Calculations on the (010) surface of Mg3Ga2Al [Ibam] (14.2 Å film) with DFT-LDA yield a calculated band gap of 0.0 eV. Calculations on Ba3SrN2FBr [#6] with B3PW91 yield a calculated band gap of 2.6 eV. Calculations on the (100) surface of V2AgO6 [P-1] (10.4 Å film) with HSE06 hybrid DFT yield a calculated band gap of 1.5 eV. Calculations on MnIr3 [#194] with DFT (PBEsol) (remark: not the ground state) yield a calculated band gap of 0.0 eV.